- Ni(111): C<sub>2</sub>H<sub>6</sub>* → 2 CH<sub>3</sub>*: r²SCAN+rVV10//rev-vdW-DF2 (remark: the same calculation in rev-vdW-DF2 missed its lab check) activation barrier from the adsorbed reactant 2.25 eV, energy of the transition state relative to the gas-phase reactant 1.95 eV
- dissociation of Rh(acac)3* into Rh(acac)2* and acac* on Rh(111) with 5.1 preadsorbed O atoms per nm², 1.57 nm² cell, acac: acetylacetonate: optB88-vdW//rev-vdW-DF2 (remark: the same calculation in rev-vdW-DF2 missed its lab check on clean surfaces' barriers; DFT didn't follow the whole path) activation barrier from the adsorbed reactant 1.07 eV
- CH<sub>2</sub>C(C)C(C)CH<sub>2</sub>O* dissociation to CH<sub>2</sub>C(C)C(C)CH<sub>2</sub>* + O* at the (0001) surface of ruthenium: rev-vdW-DF2 (remark: this method missed its lab check) activation barrier from the adsorbed reactant 0.48 eV
- reaction Mo(N(CH3)2)4* → Mo(CH3NCH2)(N(CH3)2)3* + H* on Mo(110) precovered with 3.4 N(CH3)2 per nm², 1.75 nm² of surface per periodic cell: optB88-vdW//rev-vdW-DF2 (remark: the same calculation in rev-vdW-DF2 missed its lab check on clean surfaces' barriers; the barrier may be too low, as DFT didn't follow the whole path) activation barrier from the adsorbed reactant 0.29 eV, energy of the transition state relative to the gas-phase reactant -0.63 eV, energy of the transition state less that on the clean surface, both relative to the gas 2.90 eV
- reaction Rh(Me-amd)(CO)* → Rh(Me-amd)* + CO* on Si-terminated MnP-type RhSi(011) (axes b < a < c), Me-amd: N,N'-dimethylacetamidinate: optB88-vdW//rev-vdW-DF2 (remark: the same calculation in rev-vdW-DF2 missed its lab check) activation barrier from the adsorbed reactant 1.19 eV
- bond-breaking step CH<sub>2</sub>C* → CHC* + H* on iodine-precovered iridium (111), 3.9 I nm⁻², 1.03 nm² of surface per periodic cell: rev-vdW-DF2 (remark: this method missed its lab check on clean surfaces' barriers) activation barrier from the adsorbed reactant 1.53 eV, reverse activation barrier from the separately adsorbed products 0.64 eV, energy of the transition state less that on the clean surface, both relative to the gas 0.51 eV
- reaction CH* → C* + H* on Si-terminated C54-TiSi2(111): RPBE//rev-vdW-DF2 activation barrier from the adsorbed reactant 1.23 eV
- the reaction C2H4* → CH2CH* + H* on N/Ti-terminated TiN(100): optB88-vdW//rev-vdW-DF2 (remark: the same calculation in rev-vdW-DF2 missed its lab check) activation barrier from the adsorbed reactant 1.46 eV, energy of the transition state relative to the gas-phase reactant 0.96 eV
- Al(N(CH<sub>3</sub>)<sub>2</sub>)2Cl* → Al(N(CH<sub>3</sub>)<sub>2</sub>)Cl* + N(CH<sub>3</sub>)<sub>2</sub>* on the Al-terminated γ-TiAl(110) surface: optB88-vdW//rev-vdW-DF2 (remark: the same calculation in rev-vdW-DF2 missed its lab check) activation barrier from the adsorbed reactant 0.84 eV, energy of the transition state relative to the gas-phase reactant -2.04 eV
- reaction Al(acac)(CH3)* → Al(CH3)* + acac* on Al-terminated θ-CuAl2(001), acac: acetylacetonate: rev-vdW-DF2 (remark: this method missed its lab check; the surface itself rearranges) activation barrier from the adsorbed reactant 1.20 eV
- elementary step CH<sub>3</sub>NH* → CH<sub>3</sub>* + NH* on IrAl(110) with mixed Al/Ir termination: optB88-vdW//rev-vdW-DF2 (remark: the same calculation in rev-vdW-DF2 missed its lab check; a lower path, on which other bonds change too, may exist) activation barrier from the adsorbed reactant 1.96 eV
- O atom transfer from adsorbed HCO to the Al-terminated RuAl(100) surface, leaving CH*: r²SCAN+rVV10//rev-vdW-DF2 (remark: the same calculation in rev-vdW-DF2 missed its lab check) activation barrier from the adsorbed reactant 0.49 eV